compound & space group & system & method & remark & result \\
\hline
CoPSe & P213, cubic & - & HSE06 & - & formation energy -0.5 eV per atom \\
La6Cu2SiGeSe14 & P3, trigonal & - & PET-MAD-S 1.6 (machine-learned potential) & - & volume 26 Å³ per atom \\
AlB2N3 & Cmc21, orthorhombic & at p = 12 GPa & LDA & - & theoretical band gap 4.2 eV \\
Ag2LiInBr2Cl4 & P1 & - & r²SCAN+D4 & doubtful: it includes the strain energy of another functional's geometry & formation energy -1.2 eV per atom \\